Relaxed structures from a DFT study of H on As's site in Al4Sb3As (P-43m)

They can include metastable forms and reference structures, such as a clean host or a free molecule. Learned potentials proposed many of the starting structures, and made any amorphous part.

A periodic cell (Al24As5HSb18, charge +2), relaxed in r2SCAN+rVV10 with forces of up to 0.14 eV/Å left:
48
Lattice="-6.0351 -6.0351 6.0351 -6.0351 6.0351 6.0351 -6.0351 0 -12.0703" pbc="T T T"
Al -7.473 1.435 -7.465
Al -10.64 4.603 -7.457
H -11.573 5.526 -6.514
Sb -8.974 -2.963 -6.127
Sb -9.042 3.025 -6.063
As -6.034 0.021 -6.042
Al -7.447 -1.42 -4.588
Al -10.578 1.433 -4.632
Al -4.598 1.462 -4.615
Al -10.192 -4.19 -4.208
Sb -3.063 -0.077 -3.082
Sb -12.119 -2.975 -2.988
Sb -15.089 -0.012 -3
Sb -9.055 -0.011 -3.036
Sb -11.975 2.969 -2.984
Al -13.47 1.385 -1.45
Al -7.508 1.469 -1.489
Al -10.614 -1.418 -1.425
Al -4.649 -1.417 -1.438
Al -10.629 4.616 -1.404
Sb -9.05 -3.02 -0.015
As -12.045 0.005 0.033
As -6.071 0.036 -0.033
Sb -9.056 3.019 -0.011
Al -13.479 -1.478 1.411
Al -7.496 -1.416 1.4
Al -4.639 1.434 1.42
Al -7.456 4.554 1.419
Al -10.6 1.461 1.459
Sb -5.963 -2.962 2.94
Sb -12.06 -3.019 3.01
Sb -9.046 -0.006 3.013
Sb -3.068 0.047 3.044
Sb -12.066 3.018 3.011
Sb -6.012 3.028 3.013
Sb -15.021 -0.074 3.053
Al -7.886 -4.181 4.157
Al -7.452 1.436 4.541
Al -10.65 -1.417 4.575
Al -4.637 -1.407 4.628
Al -13.492 1.458 4.601
Sb -9.108 2.96 5.946
As -12.088 -0.006 6.036
As -6.055 0.027 6.045
Sb -9.101 -2.969 6.089
Al -7.478 -1.403 7.475
Al -10.618 1.38 7.464
Al -7.88 4.153 7.87

A periodic cell (Al24As5HSb18), relaxed in r2SCAN+rVV10 with forces of up to 0.23 eV/Å left:
48
Lattice="-6.0351 -6.0351 6.0351 -6.0351 6.0351 6.0351 -6.0351 0 -12.0703" pbc="T T T"
Al -7.497 1.348 -7.519
Sb -8.973 -2.95 -6.17
As -5.987 0.004 -6.056
Sb -8.98 2.977 -6.088
Al -7.474 -1.396 -4.619
Al -10.651 1.524 -4.623
Al -4.584 1.459 -4.558
Al -10.172 -4.206 -4.247
Sb -12.168 3.276 -3.301
Sb -14.998 0.002 -3.104
Sb -9.091 0.033 -3.052
Sb -12.126 -3.012 -3.026
Sb -6.099 -3.033 -3.043
Sb -3.076 -0.02 -2.965
Sb -6.061 3.018 -3.008
Al -13.439 1.537 -1.631
Al -16.5 -1.462 -1.524
Al -4.678 -1.481 -1.451
Al -10.617 -1.434 -1.454
Al -10.672 4.551 -1.509
Al -7.502 1.408 -1.415
H -17.248 -0.433 -0.567
As -12.061 0.073 -0.073
Sb -9.062 -3.022 0.01
Sb -9.075 3.028 -0.023
As -6.086 -0.055 0.078
Al -1.587 -1.002 1.031
Al -13.469 -1.448 1.362
Al -10.622 1.458 1.442
Al -4.693 1.493 1.51
Al -7.539 4.615 1.467
Al -7.491 -1.566 1.586
Sb -15.003 -0.078 3.049
Sb -9.076 0 3.038
Sb -3.117 -0.024 2.993
Sb -6.104 3.077 3.078
Sb -6.191 -3.278 3.287
Al -4.689 -1.482 4.542
Al -10.646 -1.449 4.608
Al -13.493 1.434 4.635
Al -7.552 1.486 4.629
Al -7.609 -5.02 5.053
As -6.032 0.029 6
Sb -9.121 -3.045 6.059
As -12.065 0.002 6.09
Sb -9.141 3.05 6.076
Al -7.474 -1.447 7.378
Al -10.668 1.476 7.579

A periodic cell (Al24As5HSb18, charge -1, atomic moments summing to 0.4 μB), relaxed in r2SCAN+rVV10 with forces of up to 0.14 eV/Å left:
48
Lattice="-6.0351 -6.0351 6.0351 -6.0351 6.0351 6.0351 -6.0351 0 -12.0703" pbc="T T T"
Al -7.509 1.405 -7.483
H -11.382 5.367 -6.638
Sb -9.205 -3.157 -5.983
As -6.069 -0.068 -6.038
Sb -9.006 2.986 -6.025
Al -7.576 -1.512 -4.598
Al -4.645 1.427 -4.587
Al -10.672 1.51 -4.575
Al -10.904 -4.812 -4.522
Sb -12.149 3.257 -3.212
Sb -12.096 -3.006 -2.978
Sb -6.068 -3.023 -3.009
Sb -9.089 0.022 -3.026
Sb -3.058 0.002 -3.009
Sb -6.063 3.032 -3.009
Al -16.501 -1.554 -1.586
Al -13.531 1.59 -1.54
Al -10.627 4.537 -1.466
Al -4.588 -1.49 -1.44
Al -10.639 -1.418 -1.431
Al -7.488 1.416 -1.422
Sb -9.092 -3.013 0.029
As -6.056 -0.063 0.033
As -12.095 0.082 -0.044
Sb -9.041 3.018 0.017
Al -1.076 -0.648 1.041
Al -13.527 -1.401 1.432
Al -7.493 -1.517 1.55
Al -4.62 1.415 1.481
Al -10.632 1.456 1.46
Al -7.475 4.639 1.453
Sb -15.106 0.001 3.04
Sb -2.984 -0.044 2.966
Sb -6.063 3.005 2.993
Sb -9.06 0.024 3.058
Sb -6.107 -3.17 3.185
Al -4.575 -1.486 4.567
Al -10.649 -1.425 4.606
Al -13.543 1.46 4.608
Al -7.516 1.513 4.644
Al -7.587 -4.814 4.873
As -6.006 0.016 5.999
Sb -9.114 -3 6.072
As -12.039 0.077 6.061
Sb -8.894 3.244 6.122
Al -7.443 -1.445 7.441
Al -10.554 1.577 7.499
Sb -8.981 0.035 8.976

A periodic cell (Al24As5HSb18, charge -1, atomic moments summing to 0.3 μB), relaxed in r2SCAN+rVV10:
48
Lattice="-6.0351 -6.0351 6.0351 -6.0351 6.0351 6.0351 -6.0351 0 -12.0703" pbc="T T T"
Al -7.463 1.389 -7.567
Al -10.97 4.581 -6.969
Sb -9.005 -2.96 -6.074
Sb -9.048 2.917 -6.071
As -5.988 -0.015 -6.047
Al -10.726 -4.579 -4.871
Al -7.44 -1.443 -4.585
Al -10.588 1.369 -4.578
Al -13.594 -1.408 -4.489
Al -4.53 1.397 -4.535
Sb -12.048 -3.052 -3.081
Sb -12.077 2.971 -3.09
Sb -9.023 -0.048 -2.979
Sb -6.039 2.994 -3.029
Sb -2.917 0.012 -2.882
Sb -15.286 -0.109 -2.79
Al -10.63 -1.498 -1.455
Al -13.559 1.431 -1.495
Al -10.623 4.559 -1.514
Al -4.551 -1.5 -1.405
Al -7.467 1.436 -1.424
Sb -9.054 -3.062 -0.006
As -12.09 -0.024 -0.032
As -6.007 -0.006 0.02
Sb -9.049 3.029 0.002
Al -13.545 -1.502 1.406
Al -7.478 -1.475 1.421
Al -10.633 1.427 1.414
Al -4.537 1.438 1.501
Al -7.461 4.551 1.515
Sb -2.801 -0.116 2.784
Sb -15.171 0.016 2.879
Sb -6.03 -3.006 3.023
Sb -9.072 -0.04 2.973
Sb -12.056 2.995 3.021
Sb -5.996 2.996 3.112
Al -4.495 -1.408 4.484
Al -13.568 1.402 4.532
Al -10.673 -1.425 4.573
Al -7.499 1.378 4.567
Al -7.415 -4.456 4.78
H -6.12 -4.735 5.986
As -6.03 -0.052 6.03
As -12.119 -0.011 6.044
Sb -9.122 -2.928 6.073
Sb -9.049 2.909 6.067
Al -7.122 4.523 7.027
Al -10.632 1.379 7.557

A periodic cell (Al24As5HSb18, charge +1, atomic moments summing to 0.3 μB), relaxed in r2SCAN+rVV10:
48
Lattice="-6.0351 -6.0351 6.0351 -6.0351 6.0351 6.0351 -6.0351 0 -12.0703" pbc="T T T"
Sb -9.065 0.06 -9.035
Al -7.361 1.394 -7.487
Sb -9.053 -3.043 -6.107
As -5.983 -0.052 -5.997
Sb -8.956 2.914 -6.037
Al -10.766 -4.682 -4.912
Al -7.496 -1.491 -4.59
Al -10.589 1.373 -4.641
Al -4.536 1.411 -4.53
Sb -12.045 -3.112 -3.135
Sb -9.044 -0.031 -3.019
Sb -11.959 2.945 -2.993
Sb -6.02 2.998 -3.016
Sb -2.914 0.015 -2.897
Al -10.621 -1.523 -1.508
Al -4.607 -1.43 -1.452
Al -7.484 1.447 -1.453
Al -10.571 4.614 -1.452
Al -16.478 -1.505 -1.417
Al -13.479 1.399 -1.446
Sb -9.072 -3.063 -0.021
As -12.062 -0.078 -0.025
As -6.059 -0.009 -0.002
Sb -9.046 3.015 0.004
Al -7.519 -1.467 1.415
Al -10.631 1.419 1.406
Al -4.632 1.457 1.433
Al -13.506 -1.49 1.451
Al -7.491 4.569 1.486
Sb -15.183 0.008 2.861
Sb -6.027 -2.996 2.98
Sb -9.055 -0.004 2.994
Sb -12.058 2.997 2.999
Sb -6.012 3.046 3.08
Al -13.584 1.433 4.503
Al -10.656 -1.419 4.566
Al -4.597 -1.438 4.572
Al -7.454 1.404 4.57
Al -7.443 -4.412 4.691
H -6.252 -4.939 5.903
As -12.168 -0.034 5.992
As -6.051 -0.042 6.033
Sb -9.139 2.904 5.974
Sb -9.13 -2.954 6.066
Al -7.497 -1.466 7.499
Al -10.719 1.362 7.46
Al -7.921 4.092 7.91
Sb -9.044 0.018 9.034

A periodic cell (Al24As5HSb18, charge -3, atomic moments summing to 0.3 μB), relaxed in r2SCAN+rVV10 with forces of up to 0.20 eV/Å left:
48
Lattice="-6.0351 -6.0351 6.0351 -6.0351 6.0351 6.0351 -6.0351 0 -12.0703" pbc="T T T"
Al -7.163 -1.225 -10.648
Sb -9.02 -0.078 -9.027
Al -7.434 1.45 -7.534
Al -10.562 -1.487 -7.422
As -6.037 -0.065 -6.049
As -12.056 -0.023 -6.019
Sb -9.003 2.962 -6.045
Sb -9.249 -3.237 -5.903
Al -11.245 -5.501 -5.217
Al -7.561 -1.559 -4.67
Al -10.604 1.438 -4.564
Al -4.591 1.396 -4.605
Al -13.452 -1.48 -4.513
Sb -11.944 -3.231 -3.201
Sb -15.067 -0.064 -2.985
Sb -9.053 -0.072 -3.009
Sb -2.994 -0.013 -3
Sb -12.082 2.97 -2.968
Sb -6.015 2.993 -3.011
Al -10.731 -1.539 -1.52
Al -7.477 1.411 -1.46
Al -10.566 4.547 -1.463
Al -4.543 -1.497 -1.404
Al -13.575 1.464 -1.399
Al -16.664 -1.237 -1.129
Sb -9.078 -3.024 -0.027
As -12.095 -0.044 0.01
As -6.006 0.015 0
Sb -9.014 2.981 0.039
Al -7.482 -1.435 1.405
Al -13.553 -1.474 1.495
Al -10.639 1.408 1.453
Al -4.562 1.44 1.54
Al -7.417 4.546 1.5
Sb -5.992 -2.959 2.95
Sb -15.22 0.023 2.897
Sb -9.032 0.004 3.042
Sb -12.084 3 3.032
Sb -5.926 3.09 3.149
Al -7.558 -4.386 4.507
Al -13.606 1.378 4.522
Al -10.648 -1.432 4.614
Al -7.451 1.482 4.624
H -6.459 -4.945 5.582
As -12.094 0.021 6.038
Sb -9.098 -2.96 6.09
Sb -8.932 3.091 6.14
Al -10.544 1.434 7.487

A periodic cell (Al48As11HSb36, charge +2), relaxed in r2SCAN+rVV10:
96
Lattice="6.0351 12.0703 6.0351 6.0351 6.0351 -12.0703 -6.0351 12.0703 -6.0351" pbc="T T T"
Sb 0.087 15.02 -15.038
Al 1.439 16.671 -13.458
Sb -3.01 15.094 -12.073
Sb 3.026 15.085 -12.061
Sb 3.023 21.114 -12.068
Sb 2.986 9.092 -12.012
As 0.001 12.068 -12.044
As 0.005 18.1 -12.027
Al 4.611 10.678 -10.635
Al 1.457 13.519 -10.614
Al -1.449 16.639 -10.599
Al 4.592 16.657 -10.615
Al 1.463 19.559 -10.6
Al 4.6 22.679 -10.624
Sb 0.005 9.05 -9.051
Sb 3.024 18.097 -9.05
Sb 6.046 21.113 -9.051
Sb 3.035 24.13 -9.059
Sb 2.981 6.095 -9.008
Sb 5.984 9.094 -9.005
Sb 3.026 12.072 -9.049
Sb 0.016 15.084 -9.045
Sb 6.037 15.084 -9.049
Sb 0.007 21.122 -9.048
Al 1.465 10.61 -7.491
Al -1.407 13.472 -7.51
Al 4.591 13.519 -7.477
Al 1.46 16.656 -7.477
Al 7.437 16.669 -7.463
Al 4.575 19.56 -7.491
Al 1.462 22.685 -7.49
Al 7.454 22.718 -7.487
Al 4.584 25.554 -7.454
Al 4.609 7.465 -7.421
Al 7.499 10.651 -7.443
Sb 9.013 15.017 -6.111
Sb -2.941 15.135 -6.111
As -0.006 6.059 -6.036
Sb 3.019 9.049 -6.028
As 0.028 12.059 -6.04
As 6.019 12.064 -6.022
Sb 3.019 15.079 -6.037
As 0.027 18.119 -6.041
As 6.004 18.101 -6.035
Sb 3.024 21.125 -6.035
Al 1.454 7.481 -4.581
Al -1.408 10.591 -4.629
Al 4.587 10.609 -4.574
Al 1.463 13.511 -4.587
Al 7.462 13.484 -4.571
Al 4.574 16.642 -4.581
Al -1.396 16.689 -4.584
Al 7.433 19.535 -4.605
Al 1.47 19.552 -4.588
Al 4.589 22.679 -4.583
Al -4.158 13.915 -4.19
Al 10.233 16.233 -4.189
Sb 0.089 3.068 -3.079
Sb -3.01 6.029 -3.011
Sb 3.026 6.038 -3.016
Sb 0.015 9.055 -3.018
Sb -2.95 11.99 -2.971
Sb 3.025 12.066 -3.019
Sb 0.011 15.08 -3.024
Sb 6.037 15.088 -3.019
Sb -3.013 18.094 -3.023
Sb 3.023 18.099 -3.016
Sb 0.026 21.12 -3.022
Sb 3.023 24.12 -3.017
Al -1.449 7.501 -1.462
Al 1.462 10.623 -1.451
Al 4.595 13.509 -1.456
Al 1.461 16.645 -1.454
Al -1.399 19.517 -1.48
Al 4.579 19.559 -1.458
Al 1.442 4.643 -1.427
Al 4.601 7.48 -1.448
Al -1.409 13.524 -1.421
Al 7.45 16.652 -1.418
Al 1.426 22.716 -1.443
H 0.467 23.671 -0.512
As 0.008 6.077 0.004
Sb 3.03 9.05 -0.012
As 0.01 12.052 0.003
As 6.049 12.064 -0.017
Sb 3.034 15.08 -0.007
As 0.01 18.082 -0.004
Sb 3.011 21.136 -0.022
Al 4.636 10.591 1.413
Al 1.437 13.522 1.419
Al 7.518 13.476 1.416
Al 4.584 16.683 1.418
Al 1.484 19.518 1.404
Al 1.473 7.503 1.459
Sb 2.983 11.988 2.961
Al 4.213 13.902 4.174

A periodic cell (Al48As11HSb36), relaxed in r2SCAN+rVV10:
96
Lattice="6.0351 12.0703 6.0351 6.0351 6.0351 -12.0703 -6.0351 12.0703 -6.0351" pbc="T T T"
Sb 3.006 12.095 -15.09
Al 1.449 16.677 -13.594
As -0.026 12.146 -12.112
Sb 3.014 15.086 -12.148
As 0.015 18.103 -12.107
Sb 3.019 21.113 -12.1
As 6.032 24.165 -12.067
Al 1.492 13.52 -10.654
Al 4.556 16.656 -10.667
Al 4.649 10.553 -10.629
Al -1.408 16.65 -10.638
Al 1.45 19.551 -10.642
Al 7.435 19.571 -10.639
Al 4.561 22.715 -10.647
Sb 6.174 8.814 -9.311
Sb 5.967 27.32 -9.221
Sb 3.042 12.018 -9.092
Sb 0.091 15.126 -9.07
Sb 5.976 15.052 -9.109
Sb 3.025 18.119 -9.066
Sb 8.962 18.059 -9.095
Sb 0.003 21.113 -9.057
Sb 5.999 21.146 -9.062
Sb 2.997 24.159 -9.068
Sb 2.945 6.085 -9.032
Sb -0.044 9.076 -9.03
Sb -2.976 12.1 -9.016
Al 4.655 7.493 -7.564
Al 7.492 10.509 -7.625
Al 4.562 25.684 -7.559
Al 1.468 10.612 -7.487
Al 4.569 13.484 -7.508
Al -1.357 13.559 -7.518
Al 7.377 16.634 -7.528
Al 4.56 19.573 -7.479
Al 1.438 22.702 -7.479
Al 7.438 22.741 -7.508
Al 1.475 16.712 -7.444
Al 10.369 19.419 -7.357
Sb 3.059 9.019 -6.083
As 6.039 11.989 -6.127
Sb 8.959 15.061 -6.104
H 10.656 18.121 -6.069
Sb 2.999 3.02 -6.008
Sb -2.965 9.078 -6
As 0.038 12.066 -6.037
Sb -2.937 15.067 -6.03
Sb 3.028 15.079 -6.044
As 6.001 18.112 -6.039
As 0.044 18.177 -5.961
Sb 3.008 21.152 -6.015
Sb 8.964 21.172 -6.008
Al -4.454 13.116 -4.991
Al 10.383 16.799 -4.749
Al 1.515 7.433 -4.602
Al 4.597 10.598 -4.615
Al 1.469 13.514 -4.585
Al 7.431 13.469 -4.628
Al -1.405 16.669 -4.576
Al 4.564 16.662 -4.584
Al 7.407 19.585 -4.572
Al 4.582 22.738 -4.595
Al -1.344 10.578 -4.546
Al 1.441 19.692 -4.446
Sb -2.951 12.054 -3.055
Sb 3.05 5.984 -3.002
Sb 0.108 9.008 -2.999
Sb 3.044 12.057 -3.028
Sb 0.04 15.098 -3.007
Sb 6.018 15.067 -3.035
Sb -2.985 18.118 -3.027
Sb 3.019 18.126 -2.996
Sb 0.114 21.369 -2.758
Al -1.406 7.467 -1.463
Al -1.429 13.522 -1.472
Al -1.414 19.607 -1.464
Al 1.475 4.521 -1.427
Al 4.605 7.469 -1.429
Al 1.506 10.613 -1.422
Al 4.585 13.506 -1.436
Al 7.458 16.625 -1.439
Al 1.46 16.677 -1.423
Al 4.593 19.539 -1.406
Al 1.57 23.092 -1.032
As 0.024 6.002 -0.011
Sb 3.075 9.051 0.046
As 0 12.058 -0.022
As 6.04 12.074 0.023
Sb 3.019 15.081 0.016
As 6.033 18.053 0.051
Al 1.461 7.467 1.434
Al 1.443 19.603 1.435
Al 4.644 10.614 1.52
Al 7.476 13.504 1.503
Al 4.583 16.585 1.538
Sb 5.977 14.937 3.183

A periodic cell (Al48As11HSb36, charge -2), relaxed in r2SCAN+rVV10:
96
Lattice="6.0351 12.0703 6.0351 6.0351 6.0351 -12.0703 -6.0351 12.0703 -6.0351" pbc="T T T"
Sb 0 15.047 -15.03
Al 1.505 16.638 -13.535
As 0 12.073 -12.063
Sb -3.012 15.081 -12.066
As 0.005 18.097 -12.106
Sb 2.988 21.101 -12.125
Sb 2.945 9.135 -12.046
Sb 3.048 15.069 -12.046
Al 4.561 22.682 -10.669
Al 4.641 10.56 -10.561
Al 1.461 13.511 -10.602
Al 4.615 16.644 -10.607
Al -1.424 16.664 -10.634
Al 1.44 19.538 -10.646
Sb 6.15 8.801 -9.284
Sb 0.007 9.048 -9.052
Sb -2.953 12.065 -9.085
Sb 3.021 18.102 -9.058
Sb 0.001 21.119 -9.061
Sb 6.015 21.129 -9.076
Sb 3.014 24.138 -9.071
Sb 2.988 6.027 -8.994
Sb 3.037 12.051 -9.044
Sb 0.01 15.099 -9.041
Sb 6.085 15.095 -9.022
Al 7.418 10.509 -7.624
Al 4.613 7.538 -7.531
Al 1.442 10.629 -7.464
Al 4.6 13.515 -7.482
Al -1.49 13.576 -7.461
Al 1.439 16.681 -7.464
Al 4.585 19.55 -7.486
Al 1.451 22.688 -7.491
Al 7.447 22.728 -7.502
Al 4.582 25.565 -7.468
Al 7.544 16.66 -7.433
As 6.084 12.054 -6.083
As 0.012 6.038 -6.041
Sb -2.954 9.008 -6.04
Sb 3.034 9.062 -6.031
As -0.03 12.062 -6.035
Sb 3.014 15.083 -6.037
As -0.04 18.092 -5.99
As 6.038 18.106 -6.03
Sb 3.006 21.107 -6.027
Sb -3.24 14.841 -5.925
Sb 9.203 15.221 -5.939
Al -5.261 12.46 -5.262
Al -1.582 16.548 -4.66
Al 1.472 7.476 -4.579
Al 4.61 10.646 -4.603
Al 1.428 13.502 -4.599
Al 7.546 13.559 -4.641
Al 4.583 16.653 -4.587
Al 7.497 19.539 -4.569
Al 4.607 22.68 -4.604
Al -1.461 10.603 -4.535
Al 10.859 16.888 -4.458
Al 1.399 19.598 -4.525
Sb -3.194 12.087 -3.198
Sb 0.029 3.103 -3.096
Sb -0.05 15.068 -3.052
Sb -3.014 6.041 -3.018
Sb 3.032 6.015 -3.004
Sb 0.03 9.035 -2.992
Sb 3.017 12.066 -3.019
Sb 6.046 15.071 -3.033
Sb -3.002 18.095 -3.008
Sb 3.003 18.101 -3.024
Sb 0.1 21.26 -2.868
Al -1.562 13.454 -1.567
Al 4.587 13.515 -1.454
Al 1.404 16.647 -1.477
Al 4.607 19.529 -1.458
Al 1.514 4.526 -1.399
Al -1.421 7.457 -1.427
Al 4.593 7.478 -1.44
Al 1.468 10.609 -1.423
Al 7.471 16.642 -1.431
Al -1.437 19.614 -1.44
Al 1.586 22.925 -1.21
As 0.017 5.996 0.013
Sb 3.056 9.06 0.044
As -0.044 12.072 -0.048
As 6.043 12.07 -0.002
Sb 2.998 15.094 -0.024
As -0.003 18.114 -0.005
Al 1.419 13.512 1.415
Al 4.572 16.695 1.407
Al 1.452 19.575 1.45
Al 1.46 7.46 1.454
Al 4.641 10.626 1.506
Al 7.503 13.503 1.459
Sb 3.018 12.098 3.015
Al 4.489 13.762 4.482
H 5.547 13.062 5.526

A periodic cell (Al48As11HSb36, charge -1, atomic moments summing to 0.4 μB), relaxed in r2SCAN+rVV10:
96
Lattice="6.0351 12.0703 6.0351 6.0351 6.0351 -12.0703 -6.0351 12.0703 -6.0351" pbc="T T T"
Sb 0.022 15.056 -15.041
Al 1.509 16.644 -13.524
H 5.571 7.158 -12.509
Sb 2.907 9.16 -12.065
As 0.004 18.09 -12.1
Sb 2.989 21.091 -12.118
Sb 3.044 15.068 -12.042
Al 4.556 22.68 -10.669
Al 4.61 10.575 -10.6
Al 1.45 13.509 -10.602
Al 4.611 16.646 -10.601
Al -1.432 16.662 -10.629
Al 1.435 19.535 -10.639
Sb 6.099 8.811 -9.287
Sb 0.003 9.059 -9.063
Sb 3.008 18.097 -9.054
Sb -0.001 21.114 -9.055
Sb 6.003 21.127 -9.077
Sb 3.012 24.136 -9.074
Sb -3.024 12.062 -9.04
Sb 3.037 12.052 -9.045
Sb -0.002 15.093 -9.036
Sb 6.08 15.095 -9.021
Sb 9.069 18.149 -9.034
Al 7.442 10.496 -7.626
Al 10.528 19.831 -7.57
Al 4.604 7.505 -7.525
Al 1.443 10.625 -7.471
Al -1.484 13.541 -7.47
Al 4.6 13.513 -7.483
Al 1.432 16.673 -7.458
Al 4.574 19.55 -7.486
Al 1.445 22.69 -7.492
Al 7.405 22.751 -7.509
Al 4.559 25.589 -7.48
Al 7.537 16.669 -7.442
As 6.081 12.034 -6.1
Sb 3.009 3.027 -6.033
Sb -2.969 9.022 -6.016
Sb 3.036 9.055 -6.042
As -0.025 12.054 -6.034
Sb -3.242 14.851 -5.975
Sb 3.013 15.079 -6.037
Sb 9.191 15.201 -5.969
As -0.058 18.075 -5.985
As 6.031 18.106 -6.036
Sb 2.988 21.102 -6.028
As 5.992 24.164 -6.02
Al -5.132 12.736 -5.15
Al 1.471 7.471 -4.587
Al 4.613 10.633 -4.606
Al 1.434 13.498 -4.6
Al 7.537 13.541 -4.646
Al -1.585 16.535 -4.63
Al 4.579 16.654 -4.593
Al 7.487 19.547 -4.59
Al 4.563 22.683 -4.586
Al -1.449 10.608 -4.529
Al 10.885 16.826 -4.529
Al 1.393 19.584 -4.524
Sb -3.158 12.093 -3.162
Sb 0.01 3.116 -3.119
Sb 3.029 6.017 -2.999
Sb 0.035 9.034 -2.994
Sb 3.021 12.059 -3.028
Sb -0.042 15.058 -3.048
Sb 6.042 15.065 -3.049
Sb -3.017 18.092 -3.019
Sb 2.999 18.099 -3.024
Sb 9.066 18.097 -3.028
Sb 0.073 21.249 -2.868
Al -1.531 13.458 -1.535
Al 4.585 13.514 -1.46
Al 1.405 16.644 -1.478
Al 7.484 16.647 -1.475
Al 4.592 19.552 -1.476
Al 1.474 4.542 -1.425
Al -1.435 7.463 -1.44
Al 4.589 7.478 -1.433
Al 1.473 10.611 -1.424
Al -1.445 19.587 -1.448
Al 1.511 22.882 -1.166
As 0.005 6.008 0.004
Sb 3.053 9.062 0.047
As -0.029 12.065 -0.029
As 6.035 12.07 -0.004
Sb 2.997 15.091 -0.031
As -0.008 18.105 -0.008
As 6.052 18.125 -0.041
Al 1.45 7.469 1.448
Al 1.43 13.517 1.429
Al 7.484 13.511 1.449
Al 4.569 16.707 1.375
Al 1.451 19.554 1.447
Al 4.63 10.636 1.507
Sb 3.016 18.103 3.011

A periodic cell (Al48As11HSb36, charge +1, atomic moments summing to 0.3 μB), relaxed in r2SCAN+rVV10:
96
Lattice="6.0351 12.0703 6.0351 6.0351 6.0351 -12.0703 -6.0351 12.0703 -6.0351" pbc="T T T"
Sb 3.009 12.08 -15.087
Al 1.401 16.642 -13.509
As -0.002 12.1 -12.091
Sb 3.004 15.093 -12.081
As -0.003 18.103 -12.052
As 6.039 18.094 -12.064
Sb 3.016 21.121 -12.068
Sb 2.957 9.097 -12.003
Al 4.595 10.67 -10.637
Al 1.447 13.522 -10.627
Al -1.454 16.647 -10.616
Al 4.573 16.657 -10.627
Al 1.449 19.555 -10.614
Al 7.468 19.561 -10.633
Al 4.588 22.697 -10.624
Sb 3.012 12.074 -9.052
Sb 0.011 15.095 -9.052
Sb 6.015 15.085 -9.059
Sb 9.009 18.028 -9.089
Sb 3.018 18.105 -9.054
Sb 6.029 21.121 -9.051
Sb 3.018 24.144 -9.058
Sb 6.012 27.198 -9.107
Sb 5.968 9.093 -9.001
Al 10.326 19.778 -7.703
Al 1.452 10.608 -7.492
Al -1.411 13.481 -7.514
Al 4.58 13.518 -7.48
Al 7.444 16.634 -7.46
Al 1.455 16.661 -7.48
Al 4.577 19.555 -7.484
Al 1.454 22.692 -7.488
Al 7.455 22.722 -7.497
Al 4.583 25.614 -7.511
Al 4.562 7.451 -7.449
Al 7.488 10.653 -7.45
Sb -2.961 15.122 -6.101
As -0.005 6.03 -6.012
Sb 3.015 9.054 -6.029
As 0.024 12.069 -6.039
As 6.022 12.079 -6.021
Sb 3.017 15.089 -6.036
Sb 9.046 15.087 -6.04
As 0.018 18.12 -6.039
As 6.017 18.104 -6.033
Sb 3.019 21.127 -6.038
Al 1.449 7.479 -4.582
Al -1.411 10.596 -4.628
Al 4.584 10.621 -4.58
Al 1.458 13.52 -4.584
Al 7.479 13.521 -4.579
Al -1.413 16.688 -4.581
Al 4.58 16.652 -4.581
Al 10.547 16.715 -4.596
Al 7.438 19.536 -4.561
Al 1.46 19.559 -4.582
Al 4.609 22.698 -4.623
Al -4.234 13.86 -4.233
Sb 3.057 24.127 -3.054
Sb 0.036 3.013 -3.024
Sb 3.02 6.034 -3.014
Sb 0.01 9.054 -3.014
Sb 6.035 9.054 -3.017
Sb -2.964 11.991 -2.978
Sb 3.018 12.071 -3.014
Sb 0.005 15.087 -3.016
Sb 6.035 15.091 -3.016
Sb 3.018 18.102 -3.015
Sb 9.007 18.114 -2.986
Sb 0.022 21.122 -3.009
Sb 6.015 21.129 -3.015
Al -1.46 7.498 -1.459
Al 4.589 13.519 -1.453
Al 1.518 22.681 -1.477
Al 1.429 4.622 -1.439
Al 4.591 7.485 -1.446
Al 1.456 10.623 -1.445
Al -1.424 13.523 -1.425
Al 1.449 16.662 -1.442
Al 7.456 16.651 -1.423
Al 4.594 19.533 -1.445
Al -1.442 19.56 -1.45
H 0.644 23.675 -0.531
As 0.002 6.066 -0.001
Sb 3.025 9.055 0.001
As 6.039 12.07 -0.01
Sb 3.019 15.082 -0.001
Sb 9.049 15.092 -0.004
As -0.003 18.106 -0.002
Sb 3.04 21.1 -0.009
Al 4.628 10.602 1.434
Al 7.505 13.489 1.43
Al 1.443 19.563 1.438
Al 1.457 7.499 1.458
Al 4.569 16.661 1.451
Sb 3.018 6.037 3.018
